Calculated properties

evGW@r2SCAN run on Y4C3 (I-43d, #220), under 4.5 GPa finished: calculated min. direct gap = 0.716 eV